Computed values

| formula | space group | theory | remark | magnetic moment [μ_B/atom] |
|---|---|---|---|---|
| tetragonal Be<sub>4</sub>AsTe<sub>2</sub>I | I-4 | r2SCAN+rVV10 | - | 0.00 |
| rhombohedral praseodymium gallate | R-3c | r2SCAN meta-GGA | 4f moments left out | 0.00 |
| cubic NaPd | Pm-3m | DFT (PBE) | - | 0.00 |
| NaAg2TaS4 | Fmm2 | r2SCAN+rVV10 | - | 0.00 |